{"compound": "Zn2SnO4 (P4122) with Si on 6.25% of the Zn sites (1.5×10²¹ cm⁻³)", "system": "periodic array of neutral dopants, site beside 4 O, at the undoped r2SCAN lattice, site symmetry 2", "method": "DFT (r2SCAN)", "remark": "the same calculation in HSE06 missed its lab check; another form is close in energy, and other methods may prefer it", "change from spin-orbit coupling in the optical effective mass (undoped host with as many electrons in rigid bands) [%]": 0.0}
{"compound": "Ge:Mg (Fd-3m, 3.12 at.% substitutional, N_Mg = 1.4×10²¹ cm⁻³)", "system": "periodic array of neutral dopants, at the undoped r2SCAN lattice, conduction band edge taken at L", "method": "DFT (r2SCAN)", "remark": "the same calculation in HSE06 missed its lab check", "change from spin-orbit coupling in the optical effective mass (undoped host with as many holes in rigid bands) [%]": 7}
{"compound": "2H-WS₂ (P63/mmc) containing 2.3×10²¹ cm⁻³ substitutional Cl_S defects (6.25% of S sites)", "system": "3D bulk layered phase, charge-neutral ordered dopants, undoped r2SCAN+rVV10 cell, 3m dopant site", "method": "r2SCAN on r2SCAN+rVV10 geometries", "remark": "the same calculation in HSE06 missed its lab check; another form is close in energy, and other methods may prefer it", "change from spin-orbit coupling in the optical effective mass (undoped host with as many electrons in rigid bands) [%]": 14}
{"compound": "F-43m GaAs host with tin incorporated at 3.12% of the arsenic lattice positions (6.9×10²⁰ cm⁻³)", "system": "host at its undoped r2SCAN lattice constants, with an ordered array of neutral impurities", "method": "DFT (r2SCAN)", "remark": "the same calculation in HSE06 missed its lab check", "change from spin-orbit coupling in the optical effective mass (undoped host with as many holes in rigid bands) [%]": 23}